SevenNet-l3i5+D3(BJ) (machine-learned potential) gives monoclinic GaAlAs<sub>2</sub> in #6 a configurational energy (Cm ordering taken as zero) of 0.012 meV/atom.
SevenNet-l3i5 (machine-learned potential) gives triclinic Ge<sub>2</sub>BiSbTe<sub>5</sub> in #1 (P1 order with 33% unlike pairs) a configurational energy (Cm ordering taken as zero) of 1.324 meV/atom.
revTPSS gives triclinic SnGeSi<sub>6</sub> in #1 (P1 order with 67% unlike pairs) (remark: doubtful: it includes the strain energy of another functional's geometry) a configurational energy (Cm ordering taken as zero) of -0.955 meV/atom.
PET-OMAD-S (machine-learned potential) predicts that monoclinic Al<sub>2</sub>PAs in #6 has a configurational energy (Cm ordering taken as zero) of 2.248 meV/atom.
vdW-DF-cx gives monoclinic SnGe<sub>3</sub>Se<sub>4</sub> in #6 a configurational energy (Cm ordering taken as zero) of -0.091 meV/atom.
r2SCAN meta-GGA gives Ga3PAs2 in Cc a configurational energy (Cm ordering taken as zero) of -2.574 meV/atom.
PBE+D3(BJ) gives monoclinic In<sub>2</sub>SbAs in #8 (R3m order) (remark: doubtful: it includes the strain energy of another functional's geometry) a configurational energy (Cm ordering taken as zero) of 12.44 meV/atom.
r2SCAN meta-GGA gives GaAl2P3 in Cmc21 (Cmc21 order with 33% unlike pairs) (remark: doubtful: it includes the strain energy of another functional's geometry) a configurational energy (Cm ordering taken as zero) of -0.518 meV/atom.
SCAN predicts that SnGeBi2Te5 in P1 (P1 order with 44% unlike pairs) (remark: doubtful: it includes the strain energy of another functional's geometry) has a configurational energy (Cm ordering taken as zero) of 1.828 meV/atom.
r2SCAN meta-GGA gives MgCd2HgS4 in P1 (P1 order with 56% unlike pairs) (remark: doubtful: it includes the strain energy of another functional's geometry) a configurational energy (Cm ordering taken as zero) of -0.435 meV/atom.
PET-MAD-S 1.6 (machine-learned potential) predicts that orthorhombic WMoN<sub>2</sub> in #58 (remark: doubtful: the cells may differ in a second way, such as a distortion that only some of them made, so their differences needn't come from the stated change) has a configurational energy (Cm ordering taken as zero) of 43.94 meV/atom.
AM05 gives HfTa2Nb2C5 in P-1 (P-1 order) (remark: doubtful: it includes the strain energy of another functional's geometry) a configurational energy (Cm ordering taken as zero) of -1.055 meV/atom.